[HSE06] monoclinic InHBr in C2/m: theoretical E_g = 2.51 eV